Calculated properties

Compound	Symmetry	Method	V/N [Å³ per atom]
CsTiSeS2	P-1	r2SCAN+rVV10	29.7
Ba2Pd6CuSb	C2/m	r2SCAN meta-GGA	22.5
La2NiPt3Ga4	P-4m2	r2SCAN meta-GGA	19.1
Pd14CuGa	Amm2	r2SCAN meta-GGA	14.7